DFT results

When a single Ru adatom on Mo(110) with Au in a quarter of its top layer is calculated with RPBE (remark: the same calculation in r2SCAN+rVV10 missed its lab check on metal adatoms; the added element's arrangement is assumed), the adsorption energy relative to the free atom (negative = bound) is -5.628 eV. When a single W adatom on monolayer MoSe₂ is calculated with r2SCAN+rVV10 (remark: this method missed its lab check on metal adatoms; the adatom is metastable, as it's lower once it enters or rearranges the surface), the adsorption energy relative to the free atom (negative = bound) is -1.577 eV. We ran r2SCAN+rVV10 on a single W adatom on Ru(0001) with Ni in a quarter of its top layer (remark: this method missed its lab check on metal adatoms; the added element's arrangement is assumed) and found that its adsorption energy relative to the free atom (negative = bound) is -6.851 eV. When a single F adatom on bare AlN(10-10) is calculated with HSE06+D3(BJ)//r2SCAN+rVV10 (remark: not checked against measurements), the adsorption energy relative to the free atom (negative = bound) is -4.569 eV. When a lone Cu adatom on a coherently strained 2 ML Cu overlayer on Rh(111) is calculated with r2SCAN+rVV10 (remark: this method missed its lab check on metal adatoms; the program warned about an electronic state; the slab's magnetism may be an artefact; the added element's arrangement is assumed), the adsorption energy relative to the free atom (negative = bound) is -3.165 eV. When an Ag adatom on Co(0001) is calculated with r2SCAN+rVV10 (remark: this method missed its lab check on metal adatoms), the adsorption energy relative to the free atom (negative = bound) is -2.831 eV. We ran RPBE on a Ta adatom on Cu(110) (remark: the same calculation in r2SCAN+rVV10 missed its lab check on metal adatoms; the adatom is metastable, as it's lower once it enters or rearranges the surface) and found that its adsorption energy relative to the free atom (negative = bound) is -4.440 eV. We ran r2SCAN+rVV10 on an isolated Ir adatom on Ir(111) with 0.25 ML of Ta substituted into the surface layer (remark: this method missed its lab check on metal adatoms; the program warned about an electronic state; the added element's arrangement is assumed) and found that its adsorption energy relative to the free atom (negative = bound) is -6.016 eV. When a single C adatom on monolayer WSe₂ is calculated with rev-vdW-DF2 (remark: not checked against measurements; the adatom is metastable, as it's lower once it enters or rearranges the surface), the adsorption energy relative to the free atom (negative = bound) is -4.310 eV. We ran RPBE on a single Ru adatom on Ta(110) with Mo in a quarter of its top layer (remark: the same calculation in r2SCAN+rVV10 missed its lab check on metal adatoms; the added element's arrangement is assumed) and found that its adsorption energy relative to the free atom (negative = bound) is -6.264 eV. We ran r2SCAN+rVV10 on an isolated Ta adatom on clean β-Mo₂N(001) (remark: this method missed its lab check on metal adatoms; the adatom is metastable, as it's lower once it enters or rearranges the surface; the slab's magnetism may be an artefact) and found that its adsorption energy relative to the free atom (negative = bound) is -6.281 eV. We ran r2SCAN+rVV10 on a Mo adatom on Pt(111) (remark: this method missed its lab check on metal adatoms; the program warned about an electronic state) and found that its adsorption energy relative to the free atom (negative = bound) is -4.503 eV.